Simulation summary

HSE06 run on Fe6PtPdNi2 (P4mm), (110) surface, 7.5 Å film finished: computed band-gap energy = 0.00 eV
PET-OMAD-S (machine-learned potential) run on tetragonal AgPd8 (I4/mmm, #139) finished: lowest zone-center optical phonon frequency (negative if imaginary) = 121.4 cm^-1